First-principles data

ZrNbSi$_2$As$_2$ (P4mm, no. 99), neutral Nb monovacancy (V$_{\mathrm{Nb}}$), 24-atom cell by PBEsol -> density of electronic states g(E) within roughly 0.4 eV on either side of the Fermi level 0.326 states/eV per atom
HfZrGa$_2$ (Cc, no. 9) by HSE06 -> density of electronic states g(E) within roughly 0.4 eV on either side of the Fermi level 0.421 states/eV per atom
Mg$_3$La$_4$Ag (P4/mmm, no. 123) by HSEsol -> density of electronic states g(E) within roughly 0.4 eV on either side of the Fermi level 0.812 states/eV per atom
MgPtAl (Pnma, no. 62), neutral Mg monovacancy (V$_{\mathrm{Mg}}$), 24-atom cell by LDA -> density of electronic states g(E) within roughly 0.4 eV on either side of the Fermi level 0.366 states/eV per atom
TiAl3-type Pd3In (I4/mmm), Lu substituting for Pd (site 1 of 2), 16.7% Lu by LDA -> density of electronic states g(E) within roughly 0.4 eV on either side of the Fermi level 0.407 states/eV per atom
fcc copper, substitutional Be dopant (Be$_{\mathrm{Cu}}$), 3.7% Be by PBEsol (remark: doubtful) -> density of electronic states g(E) within roughly 0.4 eV on either side of the Fermi level 0.276 states/eV per atom
Ba$_3$Nb$_4$O$_{12}$ (Im$\bar{3}$m, no. 229), neutral H interstitial (H$_{\mathrm{i}}$), 38-atom cell by LDA (remark: doubtful: the k-mesh, or the interpolation on it, may be too coarse) -> density of electronic states g(E) within roughly 0.4 eV on either side of the Fermi level 0.199 states/eV per atom
Sc$_8$AgGa$_2$ (C2/m, no. 12), neutral Sc monovacancy (V$_{\mathrm{Sc}}$) (10-fold site), 33-atom cell by r²SCAN -> density of electronic states g(E) within roughly 0.4 eV on either side of the Fermi level 1.115 states/eV per atom
Cu$_2$Al$_3$ (P$\bar{3}$m1, no. 164), Cu-site Sn (Sn$_{\mathrm{Cu}}$), 1 in 12 by MGGAC -> density of electronic states g(E) within roughly 0.4 eV on either side of the Fermi level 0.241 states/eV per atom
TiVMo$_2$N$_4$ (P$\bar{6}$m2, no. 187), N-site C (C$_{\mathrm{N}}$) (next to 3 Mo and 3 V), 1 in 16 by r²SCAN -> density of electronic states g(E) within roughly 0.4 eV on either side of the Fermi level 0.391 states/eV per atom
FePd$_2$Ni (P2/m, no. 10) by r2SCAN+rVV10 -> density of electronic states g(E) within roughly 0.4 eV on either side of the Fermi level 0.782 states/eV per atom, spin polarization near the Fermi level -61.28 %, maximum spin magnetic moment on a single atom 3.273 Bohr magnetons
Mo$_2$VSe$_6$ (Cm, no. 8) by vdW-DF-C09 -> density of electronic states g(E) within roughly 0.4 eV on either side of the Fermi level 0.421 states/eV per atom
FrGaP (Immm, no. 71), P-site Si (Si$_{\mathrm{P}}$), 16.7% Si by HSE06 -> density of electronic states g(E) within roughly 0.4 eV on either side of the Fermi level 0.189 states/eV per atom
chrome carbide (Cmcm, no. 63), C-site N (N$_{\mathrm{C}}$) (6-fold site), 1 in 12 by AM05 -> density of electronic states g(E) within roughly 0.4 eV on either side of the Fermi level 0.785 states/eV per atom
V$_4$MoCr$_3$ (Pmmm, no. 47), neutral Cr on the Mo site (Cr$_{\mathrm{Mo}}$), 32-atom cell by vdW-DF-cx -> density of electronic states g(E) within roughly 0.4 eV on either side of the Fermi level 1.020 states/eV per atom
Cs$_2$Mo$_3$As$_3$ (P$\bar{6}$m2, no. 187) by HSE06 -> density of electronic states g(E) within roughly 0.4 eV on either side of the Fermi level 0.333 states/eV per atom
WP2 (C2/m), Sc substituting for W, 8.33% Sc by PBEsol (remark: doubtful: the average over energy may be far from the value at the Fermi level itself, and can even change the other way) -> density of electronic states g(E) within roughly 0.4 eV on either side of the Fermi level 0.315 states/eV per atom
CsCl-type RhIn (Pm$\bar{3}$m, no. 221), In-site Si (Si$_{\mathrm{In}}$), 6.25% Si by PBEsol -> density of electronic states g(E) within roughly 0.4 eV on either side of the Fermi level 0.532 states/eV per atom
TiPd$_4$Au$_3$ (I4/mmm, no. 139) by optPBE-vdW -> density of electronic states g(E) within roughly 0.4 eV on either side of the Fermi level 0.538 states/eV per atom
GeSi$_7$ (R$\bar{3}$m, no. 166) by HSE06 -> density of electronic states g(E) within roughly 0.4 eV on either side of the Fermi level 0.378 states/eV per atom
Sc$_2$ZrAl$_6$ (P6/mmm, no. 191), neutral Al on the Sc site (Al$_{\mathrm{Sc}}$), 54-atom cell by r²SCAN -> density of electronic states g(E) within roughly 0.4 eV on either side of the Fermi level 0.352 states/eV per atom
MgCuIn4 (I4/mcm), neutral Cu vacancy, 24-atom cell by HSE06 -> density of electronic states g(E) within roughly 0.4 eV on either side of the Fermi level 0.301 states/eV per atom
Y$_4$Au$_3$Al (Pmm2, no. 25) by LDA -> density of electronic states g(E) within roughly 0.4 eV on either side of the Fermi level 0.875 states/eV per atom
rock-salt ZrC (Fm-3m), Nb substituting for Zr, 1 in 16 by r²SCAN -> density of electronic states g(E) within roughly 0.4 eV on either side of the Fermi level 0.149 states/eV per atom